First-principles data

| Crystal | Symmetry | Functional | Result |
|---|---|---|---|
| ZnCoPu2O8 | Cmmm | r²SCAN+U | mean Bader effective charge QB of Zn 1.43 e; mean Bader effective charge QB of Co 1.49 e; mean Bader effective charge QB of Pu 2.71 e; mean Bader effective charge QB of O -1.04 e |
| Br4CaMn | C2/m | r²SCAN+U+rVV10 | mean Mn spin magnetic moment including the spin polarization it induces 5 μ_B |
| Nb3O12RbTe2 | Pbcm | r²SCAN | hole effective mass along the a axis 2.1 m0; hole effective mass along the b axis 8.9 m0 |
| Hf4N5Sc | R-3m | r²SCAN | 3d-projected electron count per Sc site in the occupied bands 1.5; EF-referenced center of mass of the occupied Sc 3d partial DOS -4.19 eV; 5d-projected electron count per Hf site in the occupied bands 2.4; EF-referenced center of mass of the occupied Hf 5d partial DOS -4.80 eV; 2p-projected electron count per N site in the occupied bands 4.2; EF-referenced center of mass of the occupied N 2p partial DOS -5.61 eV |
| BaPa2S6 | P-31m | r²SCAN+rVV10 | volume per atom 30.1 Å3/atom |
| Cu2NiSiSe4 | Fmm2 | r²SCAN | average QTAIM atomic volume of Cu 14.7 Å3; average QTAIM atomic volume of Ni 14.6 Å3; average QTAIM atomic volume of Si 9.5 Å3; average QTAIM atomic volume of Se 27.7 Å3 |
| Ge2InKO6 | C2/c | r²SCAN | m*h (12° off [10−1]) 4.6 m0; hole effective mass along the b axis 9.4 m0; m*h (21° off [101]) 12 m0 |
| SeZr3 | Pnma | r²SCAN | real permittivity ε′ at 633 nm 3.2; imaginary part of the dielectric function at 633 nm 25 |
| AgCu3 | P-1 | r²SCAN | width of the photon-energy range with hyperbolic dispersion 0.00 eV; average interband contribution to Im(ε) in the 800–2500 nm range 2.0 |
| CoCrRh | Cmcm | r²SCAN | mean Bader effective charge QB of Cr 0.77 e; mean Bader effective charge QB of Co 0.06 e; mean Bader effective charge QB of Rh -0.83 e |
| AlCoF5 | C2/m | r²SCAN+U | average QTAIM atomic volume of Co 9.9 Å3; average QTAIM atomic volume of Al 3.0 Å3; average QTAIM atomic volume of F 13.7 Å3 |
| Ba2GaIn3 | Cm | r²SCAN | bare intraband plasma frequency ħω_p 2.20 eV; smallest principal Drude plasma energy ħω_p 1.77 eV; lowest bulk plasmon energy 10.55 eV; total solar absorptance of an opaque surface 42 %; light transmittance τv of a 10 nm layer 16 %; width of the photon-energy range with hyperbolic dispersion 0.00 eV |
| NbRu3 | I4/mmm | r²SCAN | L* (CIELAB colour) 86; a* value -1; b* value 2; chroma in the CIE L*a*b* colour space 3 |
| Ge2SnSr6 | Immm | r²SCAN | volume per atom 36.2 Å3/atom |
| Cl2Zr | P-1 | r²SCAN+rVV10 | density-of-states mass of conduction electrons 6.5 m0; effective conduction band density of states (300 K) 4.1e+20 per cm³; energy separation to the next conduction band of the same spin 0.35 eV; effective hole mass 3.5 m0; hole density-of-states effective mass 5.0 m0; effective valence band density of states (300 K) 2.8e+20 per cm³ |
| CaLa2RuY | P4/mmm | r²SCAN | ΔEf -0.16 eV/atom |